First-principles data

hexagonal SrNiO3 [P63/mmc], -3% uniaxial strain along [1-100] by PET-OMat-S+D3(BJ) (machine-learned potential) -> energy relative to the unstrained cell 5.614 meV/atom, uniaxial stress, positive in tension -5.071 GPa